First-principles data

Q: What does DFT (r2SCAN) give for Co on Al's site at the coherent twin boundary on (111) in Al3Sc in Pm-3m?
A: The dNN(Co), site closest to fault plane is 2.679 Å, the cobalt Bader net charge away from the fault (bulk-like site) is -1.00 e, the nearest-neighbor distance of Co far from the fault is 2.779 Å and the relaxation volume at a bulk-like site far from the fault plane is -5.3 Å3.

Q: What does DFT (r2SCAN) give for Co interstitial in a-HfSiO4 (defect charge +2, energetically preferred site of each cell, arithmetic mean over cells) (remark: this method missed its lab check; a learned potential made the glass)?
A: The first-neighbour distance of the Co atom is 1.98 Å.